Calculated properties

r2SCAN gives a (001) thin film of PtCu4 (approximately 7 Å thick) a computed VBM–CBM gap of 0.00 eV.
MS0 gives the (010) surface plane of YS2 (C2/m) (film thickness 8.5 Å) an ionisation energy of 5.23 eV.
MACE-MPA-0 (machine-learned potential) predicts that Zn_Co in Mn6FeCo (P4/mmm) (sublattice concentration 1/4) has a ΔE_sub of 1.12 eV.
HSE12 gives an atomically thin sheet of AsP3 (Pm) (2L) (remark: doubtful) an ionisation energy of 5.92 eV.
LDA predicts that a neutral Te vacancy (site 3 of 8) in HfZr2PtTe8 (P3m1) (36-atom cell) has a DOS within ~0.4 eV of EF of 0.429 states/eV per atom.
PBEsol+DMFT gives Fe11Ni2Co2Pt (P4/mmm) (intermediate pair) a largest long-lived d-shell local moment in the paramagnetic state of 2.216 Bohr magnetons and a largest instantaneous d-shell magnetic moment of 2.566 Bohr magnetons.
r2SCAN gives Ti4CuTe8 (F-43m) a formation enthalpy of -0.74 eV atom⁻¹.
LDA gives In2SbBi (I-42d) a formation enthalpy of -0.03 eV atom⁻¹.
r²SCAN+D3(BJ) gives the (110) surface of Nb5Ru (P4/mmm) (6.8 Å film) a computed VBM–CBM gap of 0.00 eV.
PBEsol gives a (10-10) film of YAgSn (about 8 Å thick) a DOS within ~0.2 eV of EF of 0.624 states/eV per atom.
TM gives Sr3Fe2PbO9 (P-3m1) a DOS within ~0.4 eV of EF of 0.233 states/eV per atom, a spin polarization around the Fermi energy of -23.96 % and a max. atomic spin moment ms of 3.199 Bohr magnetons.
HSE06 predicts that Ti_Ta (q = 0) in Ti3TaWC5 (R3m) (supercell of 40 atoms) has a DOS within ~0.4 eV of EF of 0.226 states/eV per atom.